With r²SCAN ΔSCF on r²SCAN+rVV10 geometries, we obtain for a surface Zn atom (bonded to 3 O, and to N of the adsorbate; 1.0 Å below the adsorbate-free surface's top heavy atom) beside intact adsorbed HfCp(NMe2)3 on hydroxylated wurtzite ZnO(0001) surface with 5.6 OH per nm² in bridge sites (coverage 0.92 per nm²) (remark: its lab check passed, but had no case like this; the slab has an unscreened polarization field; partly dissociated, with a bond stretched by over 18%; the slab's own field lowers the top's lines by roughly 0.2 eV against the substrate's; a bond of the surface opens) an initial-state contribution to the Zn 2p3/2 core-level shift relative to the substrate peak of 0.06 eV.